Computed values

Formula & Theory & Remark & Result \\
\hline
the reaction MoCl4* + H* → MoCl3* + HCl* on Si-terminated hexagonal MoSi2(10-11) & rev-vdW-DF2 & the surface itself rearranges; the saddle is only one stage's, and another may be higher; DFT didn't follow the whole path & Mo-Cl distance in the transition state (breaking bond) 2.60 Å; Cl-H distance in the transition state (forming bond) 1.55 Å; magnitude of the transition state's imaginary frequency (rigid slab) 687 cm-1; net Bader charge on the adsorbate in the transition state -1.07 e; zero-point correction to the forward barrier -0.09 eV \\
Mo(NH)Cl$_2$* → Mo(NH)Cl* + Cl* on the Mo/N-terminated β-Mo$_2$N(001) surface & rev-vdW-DF2 & - & Mo-Cl distance in the transition state (breaking bond) 2.84 Å; magnitude of the transition state's imaginary frequency (rigid slab) 24 cm-1; net Bader charge on the adsorbate in the transition state -1.07 e; zero-point correction to the forward barrier -0.01 eV \\
loss of one Cl atom from adsorbed MoO$_2$Cl$_2$ to the Mo(111) surface, leaving MoO$_2$Cl* and Cl* & rev-vdW-DF2 & the barrier may be too low, as DFT didn't follow the whole path; it probably has a faster way to split & Mo-Cl distance in the transition state (breaking bond) 2.88 Å; magnitude of the transition state's imaginary frequency (rigid slab) 76 cm-1; net Bader charge on the adsorbate in the transition state -1.99 e; zero-point correction to the forward barrier -0.02 eV \\